Calculations on a two-atom system of uncharged Na and Y in free space (head-on approach along the lowest potential curve found, at the stated c.m. energy) with scalar-relativistic PBE0 (remark: not checked against measurements) yield a distance of closest approach at 1000 eV of 0.4805 Å and a distance of closest approach at 3000 eV of 0.3133 Å.

With r2SCAN, we obtain for Si3Ge (P-4m2) containing 1.5×10²¹ Sn atoms/cm³ in place of 4.17% of the Si atoms (ordered alloy, periodic array of neutral dopants, site beside 2 Si and 2 Ge, at the undoped r2SCAN lattice, site symmetry mm2) (remark: not checked against measurements; another form is close in energy, and other methods may prefer it) a strain along the c axis if the cell were allowed to relax of 0.615 %, a lattice strain perpendicular to the c axis upon cell relaxation of 0.613 %, a fractional lattice constant change divided by dopant number density of 4.07 Å^3 and a computed band gap change due to dopant-induced lattice strain alone of 0.041 eV.

With ωB97X-D3(BJ), we obtain for the gas-phase ligand exchange Ru(C2H5)Cp(CO)2 + AlH3 → RuHCp(CO)2 + AlH2(C2H5) a d(Ru–H) of the new bond in the first product of 1.58 Å, a Mayer bond order between the newly bonded Ru and H atoms in the first product of 0.82, a q_Ru (Hirshfeld, product 1) of 0.26 e, an interatomic distance R(Al-C) of the newly created bond in the second product of 1.95 Å, a Mayer bond order of the new Al-C bond in the second product of 1.03 and a q(Al) (Hirshfeld, second product) of 0.51 e.

With r2SCAN+rVV10, we obtain for the band of the antisymmetric C-H stretch of CH3 bonded to N (the lower in wavenumber of 2 such; one mode per cell) at the reacting site after the step O-H* + SiMe2(NMe2)2 → O-SiMe2(NMe2)* + HNMe2 on hydroxylated m-HfO2(-111) (2.3 terminal OH and 2.3 μ-OH per nm²) (1.3 nm² supercell) (remark: the product may have lower forms) a ⟨d⟩ of the stretching bonds of 1.096 Å and a bond-projected interatomic force constant in Cartesian coordinates of 29.0 eV/Å².

With LAK, we obtain for single missing O atom in a stack of amorphous HfO2 between two TiN(001) electrodes with 5.2 further O atoms per nm² (in amorphous HfO2, 4.2 Å from the outermost electrode layer at interface 1, site with 4 Hf nearest neighbours, areal density 8.6×10¹³ cm⁻²) (remark: one site in one model; includes a wider rearrangement of the stack; only its sign was checked against measurements) a Δφbn (positive if EWF rises) of -0.46 eV.

With r2SCAN+rVV10, we obtain for P21/c-phase HfO2 doped with yttrium (6.25% of cations), with oxygen vacancies on 1.56% of oxygen sites for charge compensation and on another 3.12% without compensation (stress-free, Hf30Y2O61 SQS supercell, one configuration) an average Bader charge of Y of 2.22 e, an average Bader charge of Hf of 2.63 e and an average Bader charge of O of -1.37 e.

With HSE06-D3(BJ)//r2SCAN+rVV10, we obtain for the reaction C2H4(g) → C2H4* (addition to dangling bonds; one C atom bonds to each site) at an atom of a step's edge and a top atom bonded to it (bare Si and bare C) on otherwise H-passivated 4H-SiC(000-1) surface with bilayer-high steps (surface cell area 2.62 nm²) (remark: r2SCAN+rVV10 missed its lab check on barriers) an activation energy with respect to the adsorbed reactant of 0.10 eV, an apparent barrier referenced to separated reactants of -0.33 eV, an activation energy for the back reaction of 2.29 eV and an overall energy barrier (largest rise from any state to a later one) of 0.10 eV.

With RPBE, we obtain for W(110) with Sn in a quarter of its top layer (remark: the added element's arrangement is assumed) a WF of 4.25 eV.

With r2SCAN+rVV10//rev-vdW-DF2, we obtain for the reaction Ru(tmm)(CO)3* → Ru(tmm)(CO)2* + CO* on Ru(0001) precovered with 5.0 O per nm² (1.59 nm² cell, tmm: trimethylenemethane) (remark: the same calculation in rev-vdW-DF2 missed its lab check on clean surfaces' barriers; the clean surface's value is doubtful) a ΔETS relative to the clean surface (gas-phase reference for both) of 0.76 eV.

With r2SCAN-D4//ωB97X-D3(BJ), we obtain for gaseous VO2⁻ (triplet, anion of: vanadium dioxide) (remark: the singlet is spin-contaminated, so the true gap is probably about twice this) a singlet–triplet splitting ΔEST (singlet minus triplet, no ZPE) of 0.35 eV.

With r2SCAN, we obtain for germanium monotelluride in R3m (polar rhombohedral structure, in tension along [0001], other stresses relaxed) (remark: on a k-mesh that may miss the band edges) a computed E_gap (tensile strain = 0%) of 0.59 eV, a computed E_gap (tensile strain = 1%) of 0.58 eV, a computed E_gap (tensile strain = 2.5%) of 0.57 eV, a computed E_gap (tensile strain = 5%) of 0.55 eV, a computed E_gap (tensile strain = 6.2%) of 0.51 eV and a computed E_gap (tensile strain = 6.9%) of 0.49 eV.

Calculations on tungsten diffusing by the vacancy mechanism in iridium dioxide in P4_2/mnm (replacing iridium, with an iridium-site vacancy as its partner) with optB86b-vdW on r2SCAN geometries (remark: the same calculation in r2SCAN missed its lab check; a lower path may be missing) yield a diffusion activation energy at constant vacancy concentration of 3.44 eV.

Calculations on neutral loss of H2O on electron ionization of gaseous GaCl2(OH2) (products: GaCl2⁺ + H2O + 2 e⁻) with B2GP-PLYP-D3(BJ)//ωB97X-D3(BJ) (remark: not checked against measurements) yield a 0 K thermochemical threshold energy of 8.68 eV.

Calculations on adsorbed [Al(N(CH3)2)2(acac)] on the aluminum/scandium-terminated (111) surface of Al3Sc (acac: acetylacetonate) with r2SCAN+rVV10//rev-vdW-DF2 (remark: the same calculation in rev-vdW-DF2 missed its lab check on binding energies) yield a harmonic Gibbs free energy of adsorption at 10 Pa and 200 °C of -0.58 eV, a harmonic Gibbs free energy of adsorption at 10 Pa and 300 °C of -0.24 eV and a harmonic Gibbs free energy of adsorption at 10 Pa and 400 °C of 0.10 eV.

Calculations on an O atom (bonded to 2 Ga and 1 Zn; 2.84 Å from the defect) at an O vacancy holding two H (charge 0; as two H on metals; the missing O was bonded to 2 In, 1 Ga and 1 Zn; nearest metals Ga at 2.2 Å, Zn at 2.2 Å, In at 2.2 Å, In at 2.3 Å and In at 3.6 Å) in amorphous InGaZnO_x (In/Ga/Zn molar ratio 10/1/1) with r2SCAN (remark: such values missed their lab check; a learned potential made the glass) yield a ¹⁷O NMR quadrupolar coupling parameter C_Q of 4.39 MHz and a quadrupolar asymmetry parameter ηQ of 0.33.

Calculations on Cu on Si's site in alpha-quartz SiO2 in P3221 (charge -1, spin 1, about C2 symmetry, nucleus: Cu with 4 O at 1.81 to 1.82 Å, part of the defect and with the most spin) with HSE06 (remark: transition-metal guests' couplings missed their lab check; much of the isotropic part may be the PAW potential's error; the orbital term is left out, and may be large) yield an A_iso(⁶³Cu) of -250 MHz.